compound & space group & case & theory & remark & defect formation enthalpy ΔH$_{f}$ [eV] \\
\hline
Hf3Pt2NiAl3 & P31m & neutral Ni-on-Pt antisite, 27-atom cell, from the pure elements & r2SCAN & - & 1.39 \\
CoPtNi3Al3 & P4mm & neutral Al vacancy (site 1 of 3), 32-atom cell, from the pure elements & optB88-vdW & doubtful: it includes the strain energy of another functional's geometry & 1.91 \\
SrPd2Ga & R-3m & neutral Ga vacancy (site 1 of 2), 48-atom cell, from the pure elements & HSE06 & doubtful: it includes the strain energy of another functional's geometry & 2.05 \\
SrCa3Zn2 & P4mm & neutral Sr vacancy, 24-atom cell, from the pure elements & SG4 & - & 1.57 \\
As1 Hf1 P1 Ti1 & P6$_{3}$mc, #186 & neutral As vacancy defect ($\mathrm{Vac_{As}}$), 32-atom supercell, elemental reference states & optB88-vdW & doubtful: it includes the strain energy of another functional's geometry & 3.50 \\
Ga1 In5 P6 & C2, #5 & neutral P vacancy defect ($\mathrm{Vac_{P}}$) (site 1 of 3), 36-atom supercell, elemental reference states & PBEsol & doubtful: it relaxed to a cell whose proportions differ from the given one's by over 8% & 2.42 \\
La4 Mg1 Zn1 & P4/mmm, #123 & neutral Zn vacancy defect ($\mathrm{Vac_{Zn}}$), 24-atom supercell, elemental reference states & LDA & doubtful: it includes the strain energy of another functional's geometry & 1.21 \\
Al3 Nb2 Rh1 & P6$_{3}$/mmc, #194 & neutral Nb-on-Al antisite defect ($\mathrm{Nb_{Al}}$), 36-atom supercell, elemental reference states & r2SCAN & - & 1.37 \\
Al2 C4 Ta5 W1 & P$\bar{3}$m1, #164 & neutral C-on-Al antisite defect ($\mathrm{C_{Al}}$), 48-atom supercell, elemental reference states & r2SCAN+SOC & doubtful: it includes the strain energy of another functional's geometry & 3.90 \\
Zn4SSe2Te & I-4 & neutral Se-on-S antisite, 32-atom cell, from the pure elements & PET-OMat-S+D3(BJ) (machine-learned potential) & - & 0.37 \\
K2CdN12 & C2/m & neutral O interstitial, 45-atom cell, from the pure elements & HSE06 & doubtful: it includes the strain energy of another functional's geometry & -0.24 \\
Bi4 La2 Rh1 & P$\bar{4}$m2, #115 & neutral La self-interstitial ($\mathrm{La_{i}}$), 28-atom supercell, elemental reference states & PET-OMAD-S (machine-learned potential) & - & -0.91 \\
Al3 La6 Ni4 Ru1 Sn1 & P$\bar{6}$m2, #187 & neutral Ru-on-Al antisite defect ($\mathrm{Ru_{Al}}$), 30-atom supercell, elemental reference states & PBEsol & - & 0.96 \\
Mo3 S6 Se2 Ti1 & Pm, #6 & neutral Ti-on-Mo antisite defect ($\mathrm{Ti_{Mo}}$) (site 3 of 3), 24-atom supercell, elemental reference states & rVV10 & - & -0.45 \\
La1 Se1 Sn1 & I4/mmm, #139 & neutral Sn-on-Se antisite defect ($\mathrm{Sn_{Se}}$), 30-atom supercell, elemental reference states & PBEsol & doubtful & 1.65 \\
Al4 As3 In1 P2 & Cm, #8 & neutral P vacancy defect ($\mathrm{Vac_{P}}$) (next to 2 Al and 2 In), 30-atom supercell, elemental reference states & r2SCAN & - & 3.69 \\